Calculated properties

Ge3Bi3Sb2AsSe12, sheet | PBE (remark: doubtful) | electron work function: 4.9 eV
HfTiN in Cmmm, (010) surface, 11.2 Å film | RPBE | electron work function: 3.4 eV
WMo$_2$(001) surface in Fmmm, #69, 20.0 Å slab | PBEsol | electron work function: 4.6 eV
LuGa$_3$, thin (111)-oriented layer, roughly 10 Å in thickness, outermost Ga sites occupied by Al | PBEsol | electron work function: 4.0 eV